DFT results

r²SCAN+rVV10 run on trigonal SrMg2As2(0001)/cubic Si(110) interface, coincidence cell 2 finished: work of separation = 1.00 J/m², shortest distance across = 2.51 Å, interface dipole = -1.94 eV